With LDA, we obtain for perovskite (SrTiO$_{3}$)_8 containing 4 Sr-site Bi and 4 Ti-site Sc (one quasi-random cell, stress-free, space group Cc, pseudocubic axes a ≤ b ≤ c) (remark: the same calculation in PBEsol on the r2SCAN+rVV10 structure missed its lab check) a high-frequency dielectric constant along a of 6.01, a high-frequency relative permittivity ε$_{∞}$ in the b direction of 5.85 and a cc component of the high-frequency dielectric tensor ε$_{∞}$ of 5.85.